Calculations on neutral nitrogen on the carbon site (N_{C}) (next to 4 Hf and 2 Zr) in HfZrCN (space group P4mm, No. 99) (48-atom cell) with HSEsol yield a density of states within about 0.4 eV of the Fermi energy of 0.199 states/eV per atom.
Calculations on FeCo4Ga3 (space group P4/mmm) with DFT (r2SCAN) yield a density of states within about 0.4 eV of the Fermi energy of 0.383 states/eV per atom and a largest local spin magnetic moment μ_spin of 3.055 μB.
With vdW-DF3-opt1, we obtain for Hf2Zr2C3 (space group P-1, No. 2) a density of states within about 0.4 eV of the Fermi energy of 0.345 states/eV per atom.
Calculations on ZrNbTe4 (space group P-3m1, No. 164) with DFT (r2SCAN) yield a density of states within about 0.4 eV of the Fermi energy of 0.460 states/eV per atom.
With DFT-PBEsol, we obtain for Mg4Ag4BiSb3 (space group I4mm) a density of states within about 0.4 eV of the Fermi energy of 0.189 states/eV per atom, a frequency of the highest optical mode at Γ in the computed cell of 216.1 cm-1 and an excess enthalpy over a mechanical mixture of P4/nmm MgAgBi and P4/nmm MgAgSb of 4.213 meV per atom.
Calculations on the neutral hydrogen interstitial (H_{i}) in Sr2FePbO6 (space group P21/c, No. 14) (40-atom cell) with DFT (LDA) (remark: not the ground state) yield a density of states within about 0.4 eV of the Fermi energy of 0.345 states/eV per atom, a spin polarization around the Fermi energy of -37.95 %, a total magnetic moment per cell of 14.13 μB and a largest local spin magnetic moment μ_spin of 3.012 μB.
With DFT-PBEsol, we obtain for C14 TiZn2 (space group P63/mmc, No. 194) a density of states within about 0.4 eV of the Fermi energy of 0.714 states/eV per atom, a spin polarization around the Fermi energy of -16.88 % and a largest local spin magnetic moment μ_spin of 0.960 μB.
With HSE12s, we obtain for hP12-WB2 (space group P63/mmc) a density of states within about 0.4 eV of the Fermi energy of 0.230 states/eV per atom.
With hybrid DFT (HSE06), we obtain for Sr2CaPt4Ga3 (space group C222) a density of states within about 0.4 eV of the Fermi energy of 0.371 states/eV per atom.
Calculations on HfCoSi (space group Pnma, No. 62) with hybrid DFT (HSE06) yield a density of states within about 0.4 eV of the Fermi energy of 0.456 states/eV per atom.
With DFT (LDA), we obtain for Zr3Ir2RhIn3 (space group P-62m, No. 189) (remark: doubtful: the average over energy may be far from the value at the Fermi level itself, and can even change the other way) a density of states within about 0.4 eV of the Fermi energy of 0.563 states/eV per atom.
With MS-B86bl, we obtain for a neutral Zr-on-Ti antisite (site 1 of 2) in ZrTi4N2 (space group R-3m) (28-atom cell) a density of states within about 0.4 eV of the Fermi energy of 0.855 states/eV per atom.
With DFT (LDA), we obtain for ordered Cs0.5Rb0.5NpCuS3 (space group Amm2, No. 38) a density of states within about 0.4 eV of the Fermi energy of 1.086 states/eV per atom, a spin polarization around the Fermi energy of 99.94 % and a largest local spin magnetic moment μ_spin of 3.154 μB.
With hybrid DFT (HSE06), we obtain for neutral aluminum on the titanium site (Al_{Ti}) (site 5 of 5) in titanium monoaluminide (space group P3m1, No. 156) (40-atom cell) a density of states within about 0.4 eV of the Fermi energy of 0.617 states/eV per atom.
With hybrid DFT (HSE06), we obtain for a magnesium dopant on a vanadium site (Mg_{V}) in corundum-type vanadium trioxide (space group R-3c, No. 167) (6.25% Mg) a density of states within about 0.4 eV of the Fermi energy of 0.147 states/eV per atom, a spin polarization around the Fermi energy of 100 %, a total magnetic moment per cell of 29 μB and a largest local spin magnetic moment μ_spin of 1.658 μB.
With optPBE-vdW, we obtain for an antimony dopant on a palladium site (Sb_{Pd}) (site 2 of 2) in TiAl3-type Pd3In (space group I4/mmm, No. 139) (1 in 24) a density of states within about 0.4 eV of the Fermi energy of 0.464 states/eV per atom.
Calculations on Pd4Al7Co (space group Amm2) (middle pair) with DFT (r2SCAN) (remark: doubtful) yield a density of states within about 0.4 eV of the Fermi energy of 0.425 states/eV per atom, a spin polarization around the Fermi energy of -13.10 %, a total magnetic moment per cell of 3.631 μB and a pair interaction energy (negative = attractive) of -0.105 eV.
Calculations on C15 YCo2 with hybrid DFT (HSE06) yield a density of states within about 0.4 eV of the Fermi energy of 0.451 states/eV per atom, a spin polarization around the Fermi energy of -51.10 % and a largest local spin magnetic moment μ_spin of 1.462 μB.
Calculations on a palladium dopant on a platinum site (Pd_{Pt}) (5-fold site) in LaPt2Ga (space group Pnma, No. 62) (1 in 16) with DFT (r2SCAN) yield a density of states within about 0.4 eV of the Fermi energy of 0.489 states/eV per atom.
With MS2, we obtain for ordered Fe3Si0.25Ge0.75 (space group Pm-3m, No. 221) (remark: doubtful: the cells may be in different spin or electronic states, so their differences needn't come from the stated change) a density of states within about 0.4 eV of the Fermi energy of 0.900 states/eV per atom, a spin polarization around the Fermi energy of 2.60 % and an excess enthalpy over a mechanical mixture of Fm-3m Fe3Ge and Fm-3m Fe3Si of 4.349 meV per atom.
Calculations on a rhenium dopant on a titanium site (Re_{Ti}) in ordered Zr0.5Ti0.5Se2 (space group P2/m, No. 10) (1 in 4) with DFT (r2SCAN) yield a density of states within about 0.4 eV of the Fermi energy of 0.174 states/eV per atom, a spin polarization around the Fermi energy of -5.58 %, a total magnetic moment per cell of 2.96 μB and a largest local spin magnetic moment μ_spin of 1.856 μB.
Calculations on a neutral zirconium vacancy defect (Vac_{Zr}) (11-fold site) in Zr6PtGe2 (space group P31m, No. 157) (27-atom cell) with hybrid DFT (HSE06) yield a density of states within about 0.4 eV of the Fermi energy of 0.778 states/eV per atom.
Calculations on a tungsten dopant on a tantalum site (W_{Ta}) in A15 Ta3Au (1 in 24) with DFT-PBEsol yield a density of states within about 0.4 eV of the Fermi energy of 1.095 states/eV per atom.
With optB88-vdW, we obtain for a cobalt dopant on a platinum site (Co_{Pt}) (site 5 of 5) in Pt7Cu5 (space group Pmm2, No. 25) (14.3% Co) a density of states within about 0.4 eV of the Fermi energy of 0.809 states/eV per atom, a spin polarization around the Fermi energy of -26.45 %, a total magnetic moment per cell of 2.249 μB and a largest local spin magnetic moment μ_spin of 1.785 μB.
With SOGGA, we obtain for Se substituting for As in Sc4AsSb3 (space group Cmmm) (1 in 4) a density of states within about 0.4 eV of the Fermi energy of 0.238 states/eV per atom.
With WC, we obtain for AuSnBi2 (space group P4/nmm) a density of states within about 0.4 eV of the Fermi energy of 0.559 states/eV per atom.
Calculations on Y2NiAs2 (space group P63/mmc, No. 194) with MS1 yield a density of states within about 0.4 eV of the Fermi energy of 0.276 states/eV per atom.
Calculations on Al substituting for Zn (6-fold site) in ZrNiZn3 (space group P-1) (1 in 18) with DFT (r2SCAN) yield a density of states within about 0.4 eV of the Fermi energy of 0.507 states/eV per atom.
With rVV10, we obtain for neutral titanium on the tellurium site (Ti_{Te}) in ordered Hf0.75Ti0.25Se1.5Te0.5 (space group P2/m, No. 10) (24-atom cell) a density of states within about 0.4 eV of the Fermi energy of 0.567 states/eV per atom.
With DFT (r2SCAN), we obtain for a neutral Mn vacancy in Mn2AuN (space group R-3m) (28-atom cell) a density of states within about 0.4 eV of the Fermi energy of 0.522 states/eV per atom, a spin polarization around the Fermi energy of 8.43 %, a total magnetic moment per cell of 47.74 μB and a largest local spin magnetic moment μ_spin of 3.702 μB.
Calculations on a phosphorus dopant on a germanium site (P_{Ge}) (site 5 of 5) in Sn6CGe5 (space group P1, No. 1) (1 in 10) with hybrid DFT (HSE06) yield a density of states within about 0.4 eV of the Fermi energy of 0.131 states/eV per atom.
With HISS, we obtain for PtPd3Bi8 (space group R-3, No. 148) a density of states within about 0.4 eV of the Fermi energy of 0.341 states/eV per atom.